First-principles data

F-covered SiO2(0001) (α-quartz, 9.7 F/nm²), etch step (*O)2SiF2 + HF(g) + NH3(g) → (*O)SiF3 + *OH + NH3(g) (HF breaking the Si-O back bond, with NH3 as the proton's relay), 1.44 nm² cell
functional: r2SCAN+rVV10
remark: the saddle covers only a later part of the step
Si-F distance at the transition state (a bond that the reaction forms): 1.59 Å
N-H distance at the transition state (a bond that the reaction forms): 1.01 Å
O-H distance at the transition state (a bond that the reaction forms): 1.16 Å
F-H distance at the transition state (a bond that the reaction breaks): 3.57 Å
N-H distance at the transition state (a bond that the reaction breaks): 1.35 Å
Si-O distance at the transition state (a bond that the reaction breaks): 2.23 Å

Si(100)-2×1 with the dangling bond of every dimer atom saturated by one H, etch step (*Si)2(*SiH)Si(OH) + HF(g) → (*Si)(*SiH)SiF(OH) + *SiH (HF breaking the Si-Si back bond), 1.18 nm² cell
functional: r2SCAN+rVV10
Si-F distance at the transition state (a bond that the reaction forms): 2.09 Å
Si-H distance at the transition state (a bond that the reaction forms): 1.71 Å
F-H distance at the transition state (a bond that the reaction breaks): 1.32 Å
Si-Si distance at the transition state (a bond that the reaction breaks): 2.69 Å
lower bound on the transition state's imaginary frequency: 951 cm-1

a-Si2N2O (1.7 NH2 nm⁻², 3.4 OH nm⁻², 3.4 NH nm⁻²), etch step (*NH)2(*O)Si(OH) + HF(g) + NH3(g) → (*NH)2(*O)SiF + H2O(g) + NH3(g) (HF replacing OH, with NH3 as the proton's relay), at the Si that starts bonded to O at 1.62, O at 1.66, N at 1.70 and N at 1.73 Å, whose 1.62 Å bond breaks, 1.18 nm² cell
functional: r2SCAN+rVV10
remark: one patch of a glass that a learned potential made; one site of one small amorphous model; the saddle covers only a later part of the step; the surface is metastable, as it has a lower form
Si-F distance at the transition state (a bond that the reaction forms): 1.67 Å
N-H distance at the transition state (a bond that the reaction forms): 1.01 Å
O-H distance at the transition state (a bond that the reaction forms): 1.06 Å
F-H distance at the transition state (a bond that the reaction breaks): 2.40 Å
N-H distance at the transition state (a bond that the reaction breaks): 1.55 Å
Si-O distance at the transition state (a bond that the reaction breaks): 1.93 Å

β-phase Si3N4 (0001) surface functionalized with OH at 6.0 groups/nm² and NH at 6.0 groups/nm², etch step (*N)2(*NH)Si(OH) + HF(g) → (*N)2(*NH)SiF + H2O(g) (HF replacing OH, with a neighbouring group of the surface as the proton's relay), 1.50 nm² cell
functional: r2SCAN+rVV10
remark: the saddle covers only a later part of the step; the surface is metastable, as it has a lower form
Si-F distance at the transition state (a bond that the reaction forms): 1.70 Å
N-H distance at the transition state (a bond that the reaction forms): 1.03 Å
O-H distance at the transition state (a bond that the reaction forms): 1.04 Å
F-H distance at the transition state (a bond that the reaction breaks): 3.10 Å
N-H distance at the transition state (a bond that the reaction breaks): 1.56 Å
Si-O distance at the transition state (a bond that the reaction breaks): 2.08 Å